DFT results

Compound & Symmetry & Case & Functional & Density of states within about 0.4 eV of the Fermi level [states/eV per atom] \\
\hline
Ca$_2$Ni$_3$GaSi$_4$ & #21 & Co on the Ni site (4-fold site), on 1 of 9 sublattice sites & r²SCAN+rVV10 & 0.415 \\
Sr$_2$MgPd$_4$Sb$_3$ & #115 & - & DFT-HSE06 & 0.332 \\